Computed values

PET-OMat-S (machine-learned potential) gives orthorhombic aluminium antimonide (Cmcm, orthorhombic) an arithmetic mean of the Voigt and Reuss shear moduli of 10.91 GPa, an aggregate Young's modulus Y (VRH) of 29.79 GPa, an energy per atom referenced to the Pa-3 structure of 63.00 meV atom⁻¹, a ν_VRH of 0.366, a longitudinal sound velocity vl (polycrystalline) of 3.207 km/s and a shear sound speed (polycrystalline) of 1.476 km/s. Experiment gives AlSb (F-43m) a shear modulus of 32.5 GPa (isotropic average), a Young's modulus of 83 GPa (polycrystal, 298 K), a Poisson's ratio of 0.26 (polycrystal, 298 K), a longitudinal speed of sound of 4.85 km/s (298 K) and a transverse speed of sound of 2.84 km/s.

MACE-MPA-0+D3(BJ) (machine-learned potential) predicts that rhombohedral Pb2S3SeZn2 (R3m, rhombohedral) has an arithmetic mean of the Voigt and Reuss shear moduli of 19.20 GPa, an aggregate Young's modulus Y (VRH) of 52.92 GPa, a stiffness matrix element C11 of 85.70 GPa, a stiffness matrix element C12 of 66.81 GPa, a stiffness matrix element C13 of 57.19 GPa and a stiffness matrix element C33 of 120.0 GPa.

DFT (PBEsol) gives PbZnS2O8 (P-3) (on the lattice of BaZnS2O8) an arithmetic mean of the Voigt and Reuss shear moduli of 18.51 GPa, an aggregate Young's modulus Y (VRH) of 47.42 GPa, a stiffness matrix element C11 of 65.85 GPa, a stiffness matrix element C12 of 8.50 GPa and a stiffness matrix element C13 of 27.58 GPa.

MACE-MPA-0 (machine-learned potential) gives Sc2NAs (R-3m) an arithmetic mean of the Voigt and Reuss shear moduli of 60.15 GPa, an aggregate Young's modulus Y (VRH) of 156.1 GPa, a stiffness matrix element C11 of 186.9 GPa, a stiffness matrix element C12 of 87.06 GPa, a stiffness matrix element C13 of 100.7 GPa and a stiffness matrix element C33 of 208.2 GPa.

PET-OMat-S (machine-learned potential) gives orthorhombic Al4CoNi2Rh (Amm2, orthorhombic) an arithmetic mean of the Voigt and Reuss shear moduli of 71.36 GPa, an aggregate Young's modulus Y (VRH) of 187.3 GPa, a ν_VRH of 0.312, a longitudinal sound velocity vl (polycrystalline) of 6.341 km/s, a shear sound speed (polycrystalline) of 3.313 km/s and an elastic Debye temperature θD of 477.2 K.

r2SCAN+rVV10 gives rhombohedral CdLa2MnO6 (R-3, rhombohedral) an arithmetic mean of the Voigt and Reuss shear moduli of 43.14 GPa, an aggregate Young's modulus Y (VRH) of 118.7 GPa, a stiffness matrix element C11 of 254.5 GPa, a stiffness matrix element C12 of 134.5 GPa, a stiffness matrix element C13 of 104.0 GPa and a stiffness matrix element C33 of 242.5 GPa.

MACE-MPA-0 (machine-learned potential) gives hexagonal C2GaMn4Zn (P-6m2, hexagonal) an arithmetic mean of the Voigt and Reuss shear moduli of 84.48 GPa, an aggregate Young's modulus Y (VRH) of 205.5 GPa, a stiffness matrix element C11 of 250.2 GPa, a stiffness matrix element C12 of 67.08 GPa, a stiffness matrix element C13 of 66.34 GPa and a stiffness matrix element C33 of 194.2 GPa.

MACE-MPA-0 (machine-learned potential) gives monoclinic Ge2Na2Se5 (P21/c, monoclinic) an arithmetic mean of the Voigt and Reuss shear moduli of 3.56 GPa, an aggregate Young's modulus Y (VRH) of 9.77 GPa, a ν_VRH of 0.373, a longitudinal sound velocity vl (polycrystalline) of 2.202 km/s, a shear sound speed (polycrystalline) of 0.991 km/s and an elastic Debye temperature θD of 107.3 K.

SevenNet-0 (machine-learned potential) gives tetragonal Fe3MnTe4 (P-42m, tetragonal) an arithmetic mean of the Voigt and Reuss shear moduli of 5.45 GPa, an aggregate Young's modulus Y (VRH) of 14.38 GPa, a ν_VRH of 0.319, a longitudinal sound velocity vl (polycrystalline) of 1.907 km/s, a shear sound speed (polycrystalline) of 0.983 km/s and an elastic Debye temperature θD of 109.3 K.

N12 predicts that hexagonal O6Os2Sr (P63/mcm, hexagonal) has an arithmetic mean of the Voigt and Reuss shear moduli of 34.69 GPa, an aggregate Young's modulus Y (VRH) of 93.56 GPa, a stiffness matrix element C11 of 208.8 GPa, a stiffness matrix element C12 of 133.8 GPa, a stiffness matrix element C13 of 60.17 GPa and a stiffness matrix element C33 of 104.1 GPa.

DFT (r2SCAN) predicts that Sr2CdBi2 (Cmc21) has an arithmetic mean of the Voigt and Reuss shear moduli of 17.60 GPa, an aggregate Young's modulus Y (VRH) of 44.21 GPa, a ν_VRH of 0.256, a longitudinal sound velocity vl (polycrystalline) of 2.860 km/s and a shear sound speed (polycrystalline) of 1.639 km/s.

DFT (PBEsol) predicts that cubic AsCl6Cs (F-43m, cubic) has an arithmetic mean of the Voigt and Reuss shear moduli of 2.05 GPa, an aggregate Young's modulus Y (VRH) of 5.45 GPa, a stiffness matrix element C11 of 6.91 GPa, a stiffness matrix element C12 of 4.62 GPa and a stiffness matrix element C44 of 3.01 GPa.

MACE-MPA-0 (machine-learned potential) gives rhombohedral BaLi4Sb2 (R-3m, rhombohedral) an arithmetic mean of the Voigt and Reuss shear moduli of 20.91 GPa, an aggregate Young's modulus Y (VRH) of 50.18 GPa, a ν_VRH of 0.200, a longitudinal sound velocity vl (polycrystalline) of 3.754 km/s, a shear sound speed (polycrystalline) of 2.299 km/s and an elastic Debye temperature θD of 260.2 K.

MACE-MPA-0 (machine-learned potential) gives monoclinic Re5Sc (C2/m, monoclinic) an arithmetic mean of the Voigt and Reuss shear moduli of 98.76 GPa, an aggregate Young's modulus Y (VRH) of 269.0 GPa, a ν_VRH of 0.362, a longitudinal sound velocity vl (polycrystalline) of 5.117 km/s, a shear sound speed (polycrystalline) of 2.379 km/s and an elastic Debye temperature θD of 320.1 K.

r2SCAN+D3(BJ) predicts that Sr2MgCl6 (C2/m) has an arithmetic mean of the Voigt and Reuss shear moduli of 15.57 GPa, an aggregate Young's modulus Y (VRH) of 39.84 GPa and a ν_VRH of 0.279.

PET-OMat-S (machine-learned potential) gives tetragonal Ag3Mn (P4/mmm, tetragonal) an arithmetic mean of the Voigt and Reuss shear moduli of 28.04 GPa, an aggregate Young's modulus Y (VRH) of 75.95 GPa, a ν_VRH of 0.354, a longitudinal sound velocity vl (polycrystalline) of 3.706 km/s, a shear sound speed (polycrystalline) of 1.760 km/s and an elastic Debye temperature θD of 227.7 K.

PET-OMat-S (machine-learned potential) predicts that hexagonal Al4C2SeSn (P-6m2, hexagonal) has an arithmetic mean of the Voigt and Reuss shear moduli of 56.23 GPa, an aggregate Young's modulus Y (VRH) of 145.9 GPa, a stiffness matrix element C11 of 262.9 GPa, a stiffness matrix element C12 of 80.19 GPa, a stiffness matrix element C13 of 30.69 GPa and a stiffness matrix element C33 of 274.8 GPa.

MACE-MPA-0 (machine-learned potential) gives Zr2MnIr2NiAl2 (Fmm2) an arithmetic mean of the Voigt and Reuss shear moduli of 52.94 GPa, an aggregate Young's modulus Y (VRH) of 142.8 GPa, a ν_VRH of 0.349, a longitudinal sound velocity vl (polycrystalline) of 4.786 km/s, a shear sound speed (polycrystalline) of 2.307 km/s and an elastic Debye temperature θD of 310.8 K.

PET-OMat-S (machine-learned potential) predicts that cubic AgRh7 (Fm-3m, cubic) has an arithmetic mean of the Voigt and Reuss shear moduli of 112.8 GPa, an aggregate Young's modulus Y (VRH) of 287.4 GPa, a stiffness matrix element C11 of 316.9 GPa, a stiffness matrix element C12 of 158.6 GPa, a stiffness matrix element C44 of 143.1 GPa and a ν_VRH of 0.273.

PET-OMat-S (machine-learned potential) gives rhombohedral Cu2PdZn2 (R-3m, rhombohedral) an arithmetic mean of the Voigt and Reuss shear moduli of 31.04 GPa, an aggregate Young's modulus Y (VRH) of 85.98 GPa, a stiffness matrix element C11 of 203.5 GPa, a stiffness matrix element C12 of 98.06 GPa, a stiffness matrix element C13 of 86.03 GPa and a stiffness matrix element C33 of 179.0 GPa.

MACE-MPA-0 (machine-learned potential) gives In4CuO7 (C2/m) an arithmetic mean of the Voigt and Reuss shear moduli of 28.85 GPa, an aggregate Young's modulus Y (VRH) of 79.13 GPa, a ν_VRH of 0.371, a longitudinal sound velocity vl (polycrystalline) of 4.775 km/s, a shear sound speed (polycrystalline) of 2.160 km/s and an elastic Debye temperature θD of 299.4 K.

PET-MAD-S 1.6 (machine-learned potential) predicts that monoclinic CaGaInMg5 (C2/c, monoclinic) (at the lattice parameters of CaMg5AlGa) has an arithmetic mean of the Voigt and Reuss shear moduli of 21.95 GPa, an aggregate Young's modulus Y (VRH) of 55.98 GPa, a ν_VRH of 0.275, a longitudinal sound velocity vl (polycrystalline) of 4.830 km/s, a shear sound speed (polycrystalline) of 2.689 km/s and an elastic Debye temperature θD of 310.5 K.

DFT (PBEsol) gives triclinic Mo2N4VZr (P-1, triclinic) an arithmetic mean of the Voigt and Reuss shear moduli of 192.2 GPa, an aggregate Young's modulus Y (VRH) of 482.3 GPa, a maximum zone-centre phonon frequency ω_max of the modelled cell of 652.7 cm-1, a ν_VRH of 0.254, a longitudinal sound velocity vl (polycrystalline) of 8.488 km/s and a shear sound speed (polycrystalline) of 4.871 km/s.

PET-OMat-S (machine-learned potential) gives orthorhombic Ge2Si2TiV (F222, orthorhombic) an arithmetic mean of the Voigt and Reuss shear moduli of 103.3 GPa, an aggregate Young's modulus Y (VRH) of 248.8 GPa, a ν_VRH of 0.204, a longitudinal sound velocity vl (polycrystalline) of 6.953 km/s, a shear sound speed (polycrystalline) of 4.240 km/s and an elastic Debye temperature θD of 572.3 K.